Simulation summary

| compound | symmetry | functional | remark | heat of formation [eV per atom] | experiment |
|---|---|---|---|---|---|
| orthorhombic ordered Cu<sub>2</sub>Zn<sub>0.5</sub>Hg<sub>0.5</sub>SnSe<sub>2</sub>Te<sub>2</sub> | Amm2, No. 38 | DFT (r2SCAN) | - | -0.3 | - |
| tetragonal CaY<sub>2</sub>Pt<sub>3</sub> | P4/mmm, No. 123 | PET-OMat-S (machine-learned potential) | - | -1.1 | - |
| monoclinic Pt<sub>5</sub>S<sub>5</sub>O<sub>3</sub> | Cm, No. 8 | DFT-PBEsol | - | -0.3 | - |
| L12 ScGa3 | Pm-3m | r2SCAN-L | doubtful: it includes the strain energy of another functional's geometry | -0.5 | - |
| trigonal SiC | P3m1, No. 156 | r2SCAN-L | - | -0.3 | SiC (β, cubic, F-43m): formation enthalpy -0.338 eV/atom (298 K) |
| cubic TiIrCoRu | F-43m, No. 216 | MACE-MPA-0 (machine-learned potential) | - | -0.1 | - |
| monoclinic Sr<sub>4</sub>PbSeI<sub>2</sub> | P2/m, No. 10 | rSCAN | doubtful: it includes the strain energy of another functional's geometry | -1.6 | - |
| rhombohedral HfMo<sub>2</sub>C<sub>2</sub> | R-3m, No. 166 | RPA@r2SCAN | doubtful: it includes the strain energy of another functional's geometry | -0.4 | - |